DFT results

r²SCAN gives cleavage through a sheet of Au on Al sites in the (111) plane of Al [Fm-3m] (3.63 Au per nm² or 1 per 4 primitive cells of the plane, neutral cell, cut between atomic planes 2.30 Å apart) an unrelaxed separation energy at an opening displacement of 0.25 Å of 0.156 J m⁻², an unrelaxed separation energy at an opening displacement of 0.45 Å of 0.396 J m⁻², an unrelaxed separation energy at an opening displacement of 0.65 Å of 0.645 J m⁻², an unrelaxed separation energy at an opening displacement of 0.9 Å of 0.911 J m⁻², an unrelaxed separation energy at an opening displacement of 1.4 Å of 1.272 J m⁻² and an unrelaxed separation energy at an opening displacement of 2.2 Å of 1.553 J m⁻².

r2SCAN+rVV10 predicts that a N interstitial defect in GeAsSe [Pnna, #52] has a closest nitrogen–arsenic distance, charge state +1 of 1.88 Å, a closest nitrogen–arsenic distance, charge state 0 of 1.84 Å and a closest nitrogen–germanium distance, charge state -1 of 1.88 Å.

PBEsol on r2SCAN+rVV10 geometries predicts that an unsupported (001) nanosheet comprising 6 cationic layers of t-HfO2 (P42/nmc) (indexed in a 3.6 × 3.6 × 5.2 Å basis, double-sided H2O adsorption, 3 per side per 25 Å² cell) (remark: not checked against measurements; the film left that phase as it relaxed, and what it became depends on the search; some molecules are loosely bound and turn easily; sensitive to the arrangement of H) has an unsigned vacuum potential jump ΔV_vac between opposite faces of 0.04 eV.

transition-state theory on rev-vdW-DF2//r2SCAN+rVV10 gives the reaction HfCl4 → HfCl3* + Cl* at a full inhibitor layer of diethyl disulfide (bound by Et2S2 → 2 C2H5S*; 2.7 per nm²) on clean W(110) (surface cell area 1.48 nm², p = 10 Pa) (remark: not checked against measurements; from a constrained structure, not a true saddle; the inhibitors move aside, over an unknown barrier; the top may be a constrained point on the way into the layer; with estimated vibrations) a common logarithm of the forward reaction rate coefficient (per second, from the adsorbed state) at 250 °C of 7.4.

HSE gives a N interstitial defect in ordered Hf0.5Zr0.5O2 [Pc, #7] (ordered alloy, lowest-energy configuration for each charge state) (remark: the supercell may bias an open shell's anisotropy; not checked against measurements) a lowest eigenvalue of the elastic dipole tensor in charge state 0 (positive for lattice expansion) of 2.1 eV, a median of the three elastic dipole tensor eigenvalues for the defect with charge 0 (positive when the crystal tends to expand) of 10.9 eV and a largest principal value of the elastic dipole tensor in charge state 0 (positive for lattice expansion) of 17.1 eV.

harmonic transition-state theory on rev-vdW-DF2 predicts that the reaction CHNH2* → CNH2* + H* on Si-terminated PtSi(011) (axes b < a < c) (remark: this method missed its lab check on barriers) has a log10 of the forward rate constant in s⁻¹ at 200 °C of -3.3, a log10 of the forward rate constant in s⁻¹ at 300 °C of -0.5 and a log10 of the forward rate constant in s⁻¹ at 400 °C of 1.5.

r2SCAN+rVV10 predicts that the ligand transfer F* + Sn(acac)2 → acac* + SnF(acac), which hands acac to a top Al atom (originally bonded to 2 O and 2 F) on amorphous Al2O3 surface with an F coverage of 7.2 nm⁻² (1.11 nm² supercell) (remark: not checked against measurements; one patch of a glass that a learned potential made; the surface is metastable, as it has a lower form) has an adsorption energy before reaction (negative if bound) of -2.15 eV, an overall reaction energy, separated reactants to separated products of -0.75 eV, an energy of reaction from the isolated reactants to the adsorbed products, without desorption of -2.34 eV, a desorption energy of the product molecule of 1.59 eV and a reaction energy from the separated reactants to the separated products, in the surface's lowest form found of -0.94 eV.

transition-state theory on PBE0-D3(BJ) gives the gas-phase reaction GaH2(vinyl) → GaH + C2H4 (remark: not checked against measurements) a log10 of the high-pressure-limit unimolecular rate constant k∞ in s⁻¹ at 200 °C of -13.8, a log10 of the high-pressure-limit unimolecular rate constant k∞ in s⁻¹ at 300 °C of -9.0 and a log10 of the high-pressure-limit unimolecular rate constant k∞ in s⁻¹ at 400 °C of -5.7.

transition-state theory on optB88-vdW//r2SCAN+rVV10 predicts that the reaction [C7H17NO2Si]H* + Ru(EtCp)2 → [C7H17NO2Si]Ru(EtCp)* + EtCpH (Ru(EtCp)2 = bis(ethylcyclopentadienyl)ruthenium) at a full inhibitor layer of (3-aminopropyl)triethoxysilane (bound by APTES + H* → SiC7H18NO2* + C2H6O; 1.4 per nm²), less one molecule per cell, on amorphous SiO2 with 4.1 OH/nm² (surface cell area 1.45 nm², p = 10 Pa) (remark: not checked against measurements; an unconfirmed saddle; one patch of a glass that a learned potential made; the slab has a lower form; with estimated vibrations) has a common logarithm of the forward reaction rate coefficient (per second, from the adsorbed state) at 250 °C of -16.9.

LAK on r2SCAN geometries predicts that an O atom (neighbours Ga at 1.84 Å (which has 5 O), In at 2.07 Å (4 O), In at 2.15 Å (6 O); 3.86 Å from the defect) at interstitial H (charge -1; as H on metal; nearest metals Zn at 1.7 Å, In at 1.9 Å, In at 2.8 Å, Zn at 3.0 Å and Zn at 3.2 Å) in amorphous In-Ga-Zn oxide (In:Ga:Zn = 3:1:2) (remark: such values missed their lab check; a learned potential made the glass; usually not the lowest form at this charge; includes a lasting rearrangement of the glass) has a ¹⁷O quadrupole coupling constant (C_Q) of 4.49 MHz and a quadrupolar asymmetry parameter ηQ of 0.32.

HSE06 ΔSCF on r2SCAN geometries predicts that an O atom (neighbours In at 2.07 Å (which has 5 O), In at 2.18 Å (4 O), In at 2.25 Å (5 O), In at 2.44 Å (6 O); 3.7 Å from the defect) at interstitial H (charge -1; as H on metal; nearest metals In at 1.7 Å, Zn at 3.2 Å, Ga at 3.4 Å, Ga at 3.7 Å and Zn at 3.8 Å) in reduced-density amorphous InGaZnO4 (ρ = 4.75 g cm⁻³) (remark: not checked against measurements; a learned potential made the glass; usually not the lowest form at this charge; without the cell's charged background, about 0.2 eV higher per unit of positive charge) has an O 1s core-level shift (CLS) from the mean O binding energy in the pristine film of -0.54 eV.

LAK on r2SCAN geometries gives an In atom (with a share of the trapped electrons; neighbours O at 2.09, 2.16, 2.24 and 2.26 Å; nearest metal In at 3.11 Å; 2.04 Å from the defect) at an O vacancy (charge 0; the missing O was bonded to 3 In; nearest metals In at 1.7 Å, In at 2.0 Å, In at 2.6 Å, In at 3.8 Å and In at 3.8 Å) in amorphous In2O3 (remark: such values missed their lab check, which had only other elements; a learned potential made the glass; it may ionize in a larger cell) a C_Q(¹¹⁵In) of -156 MHz and a quadrupolar asymmetry parameter ηQ of 0.09.

RPBE//r2SCAN+rVV10 predicts that the reaction RuO4 → RuO3* + O* on clean Pt(111) (surface cell area 1.07 nm²) (remark: not checked against measurements; its electronic state is in doubt) has an energy of the adsorbed products relative to the separated reactants of -0.08 eV.

PBE0-D3(BJ)/SMD//B3LYP-D4 gives Ge–Si bond oxidation in Ge(SiH3)(OH)2-SiH3 (SiGe cluster model) by aqueous H2O2 (1 further explicit water, etchant at 1 mol/L, multistep oxidation) (remark: this method missed its lab check) a Gibbs free energy of the reactant complex relative to the separated reactants at 25 °C of 16.4 kJ/mol, a Gibbs free energy of the first transition state (Si-O bond formation and 2 H transfers) relative to the separated reactants at 25 °C of 83.7 kJ/mol, a Gibbs energy at 25 °C of intermediate 1 (bond not yet cleaved) with respect to the infinitely separated reactants of 89.1 kJ/mol, a G_rel(TS2) at 25 °C (Ge–Si bond rupture, isolated reactants = 0) of 100.9 kJ/mol, a relative Gibbs free energy of intermediate 2 at 25 °C (bond broken and not replaced, separated reactants = 0) of 46.9 kJ/mol and a Gibbs energy of the third transition state relative to the separated reactants (Ge-O forms, O-O breaks and 2 H transfers, 25 °C) of 82.6 kJ/mol.

PBE0-D3(BJ)//ωB97M-V predicts that the gas-phase reaction Mo(OEt)4 → MoH(OEt)3 + MeCHO (remark: not checked against measurements; the saddle lies below the separated products) has a ΔH‡_298K for a single step of 124.3 kJ/mol.

HSE06 (partly with r2SCAN force constants) + T-matrix and Boltzmann transport gives a substitutional F impurity at the P site in zinc-blende AlP [F-43m, #216] (within the RTA at T = 300 K, neutral vacancy-interstitial-type complex with fluorine off-center, concentration 1x10^20 cm^-3) (remark: the same calculation in r2SCAN missed its lab check) a phonon frequency at 50% thermal conductivity accumulation of 2.0 THz and a phonon mean-free-path threshold below which 50% of heat conduction occurs of 320 nm.

HSE06 ΔSCF on r2SCAN geometries predicts that the metal atom (of those within 4 Å) whose 1s level changes most at an O vacancy (charge +2) in amorphous In-Ga-Zn oxide (In:Ga:Zn = 2:3:1) (remark: not checked against measurements; a learned potential made the glass; some sites include a lasting rearrangement of the glass) has a Ga 2p binding energy shift scatter (1σ, 6 sites where the selected atom is Ga) of 0.40 eV.

HSE06-D3(BJ)//r2SCAN+rVV10 gives the reaction H(g) + H* → H2(g) (abstraction by a radical) at a surface Si atom on H/Si(110) (1.25 nm² supercell) (remark: not checked against measurements) a reaction energy ΔE, separated reactants → separated products of -1.09 eV, an energy of reaction from isolated reactants to adsorbed products, before any product desorbs of -1.15 eV and a desorption energy E_des (gaseous product) of 0.06 eV.

r2SCAN+rVV10 gives an MFM capacitor at V = 0 (film: Pca21 Hf0.5Zr0.5O2 (001), both electrodes: TiN (111) with Ti termination) (8 cation planes thick, ordered alloy, rock-salt TiN strained to fit the film, abrupt single-domain model, polarization counted from cubic fluorite, polarized from bottom to top, with one O vacancy between cation planes 1 and 2 from the bottom, on a site that is threefold in the bulk, one per 79 Å², neutral cell, planes counted from the interface that the polarization points away from) (remark: not checked against measurements; the film became distorted at an interface) a LDOS at EF (cation plane 7) of 0.060 per eV per cation and a LDOS at EF (cation plane 8) of 0.33 per eV per cation.

DD-PBE0 on HSE06 geometries predicts that a Fe interstitial defect in beta-Si3N4 (charge +2, spin 2, about Ci symmetry, nucleus: Si with 4 N at 1.72 to 1.78 Å, 3.47 Å from the atom with the most spin, mean of 2 alike, the highest in isotropic coupling's size of 3 such) has a spin density integrated over the atom's Voronoi cell of 0.001 electrons.

scalar-relativistic r2SCAN gives a single gas-phase pair of neutral Sr and Cd atoms (spin-polarized (unrestricted), lowest state found) a net unpaired electron count at an internuclear distance of 2.4 Å of 2, a net unpaired electron count at an internuclear distance of 2.6 Å of 2, a net unpaired electron count at an internuclear distance of 2.8 Å of 0.00, a net unpaired electron count at an internuclear distance of 3 Å of 0.00, a net unpaired electron count at an internuclear distance of 3.25 Å of 0.00 and a net unpaired electron count at an internuclear distance of 3.5 Å of 0.00.

PBE0-D3(BJ)//ωB97X-D3(BJ) predicts that the gas-phase dissociation GeEt3Cl → GeEt2Cl + C2H5 (remark: not checked against measurements) has a dissociation energy at 0 K of 3.12 eV.

LAK on r2SCAN geometries gives an O atom (bonded to 2 In and 2 Ga; 3.06 Å from the defect) at an O vacancy (charge 0; the missing O was bonded to 2 In and 1 Ga; nearest metals Ga at 1.6 Å, In at 2.2 Å, In at 2.6 Å, Ga at 3.0 Å and In at 3.6 Å) in amorphous In-Ga oxide (In:Ga = 3:1) (remark: such values missed their lab check; a learned potential made the glass) a ¹⁷O quadrupole coupling constant (C_Q) of -2.52 MHz.

ωB97M-V/SMD//B3LYP-D4 predicts that the aqueous cleavage of the Si-N bond of Si(NH2)2-NH in the ring Si(NH2)2NH(SiH2NH) (a cluster model of silicon nitride) by water (helped by H3PO4) (3 further explicit waters, etchant at 1 mol/L, associative path) (remark: this method missed its lab check; probably overstates the barrier, as another protonated group would leave first; another path, with a much lower barrier, may be taken instead; ωB97M-V's Si-N barriers are far below those from measured etch rates) has an electronic part (gas phase) of the Gibbs activation barrier at 25 °C of 135.8 kJ/mol, a continuum solvation component of the Gibbs free energy barrier at 25 °C of -44.6 kJ/mol, a ZPE contribution to ΔG‡ at 25 °C of -5.2 kJ/mol, a thermal enthalpy part of the Gibbs energy barrier at 25 °C of -0.2 kJ/mol and a −TΔS‡ at 25 °C of -0.2 kJ/mol.

r2SCAN ΔSCF on r2SCAN+rVV10 geometries predicts that a surface Cu atom (bonded to 9 Cu, and to Al of the adsorbate; level with the adsorbate-free surface's top heavy atom; one of 3 alike) beside intact adsorbed AlCl on clean Cu(111) (coverage 1.14 × 10¹⁴ cm⁻²) (remark: its lab check passed, but had no case like this) has a Cu 2p3/2 core-electron binding energy (CEBE) from EF on a scale anchored to one measured line of 933.01 eV, a Cu 2p3/2 binding energy shift relative to the substrate peak of 0.20 eV, an initial-state component of the Cu 2p3/2 binding energy shift with respect to the substrate line of 0.23 eV and a final-state (screening) contribution to the Cu 2p3/2 binding energy shift from the substrate line of -0.03 eV.

GGA-PBEsol gives wurtzite AlN with Sc on 41.7% of the cation sites ((0001) film at +1% biaxial strain, one quasi-random Al28Sc20N48 cell) (remark: the same calculation in r2SCAN+rVV10 missed its lab check) an ordinary component of the high-frequency dielectric tensor, E ⊥ c of 5.64 and an electronic dielectric constant along [0001] of 6.05.

PBE0-D3(BJ)//ωB97X-D3(BJ) gives the gas-phase dissociative electron attachment e⁻ + SiF3(NHtBu) → SiF2(NHtBu) + F⁻ (remark: not checked against measurements) a 0 K thermochemical limit for the reaction of 3.53 eV.

RPBE gives a vacant O site near the boundary between HfO2/SiO2 and a Si0.75Ge0.25(001) layer constrained to the in-plane Si lattice constant (2.6 Å into the amorphous SiO2 from interface 1, the upper (001) face of Si0.75Ge0.25 against SiO2, total charge 0, reaction: among the atoms of Si-Si + H2, a step that breaks H-H and forms Hf-O, Si-H and Si-H) (remark: one path at one site in one model; a more direct path may be much lower; not checked against measurements) a reverse barrier of 3.62 eV.

DD-r2SCAN predicts that a vacancy of Hf next to interstitial H in HfSiO4 [I41/amd] (in its lowest form at each charge) (remark: not checked against measurements) has a lowest eigenvalue of the elastic dipole tensor in charge state -3, with the Fermi level at the VBM (positive for lattice expansion) of 10.2 eV, a middle principal elastic dipole moment at charge -3, Fermi level at VBM (sign convention: positive expands the crystal) of 12.1 eV and a P_max(q = -3, EF = E_VBM), largest eigenvalue of the elastic dipole tensor (positive = expansion) of 21.6 eV.

HISS gives a Pt interstitial defect in GaN (N↑ − N↓ equivalent to 1 μB at q = +1 and 0 μB at q = 0) (remark: such barriers missed their lab check, and real ones can be far lower) a classical barrier to electron trapping by the defect in charge state +1, from configuration-coordinate curves of 0.59 eV, an Eb (Marcus), electron capture, q = +1 of 0.96 eV and a Marcus barrier for valence-band hole capture by the 0 charge state of 0.17 eV.

r2SCAN-D4/SMD//B3LYP-D4 predicts that the aqueous cleavage of the Ge-H bond of GeF3-H by F⁻ (3 further explicit waters, etchant at 1 mol/L, associative path) (remark: this method missed its lab check; no saddle was found, so a constrained structure stands in for it) has a Gibbs free energy of the first transition state (Ge-O bond formation and H transfer) relative to the separated reactants at 25 °C of 48.8 kJ/mol.

ωB97X-D3(BJ) gives gaseous WOCl4(PMe3) (name: tetrachlorooxo(trimethylphosphine)tungsten) a charge on the W atom from Hirshfeld population analysis (HPA) of 0.55 e, a charge on the O atom from Hirshfeld population analysis (HPA) of -0.26 e, a least positive Hirshfeld charge at a single Cl center of -0.28 e, a highest Hirshfeld charge on any Cl atom of -0.11 e and a Hirshfeld charge on the trimethylphosphine ligand of 0.37 e.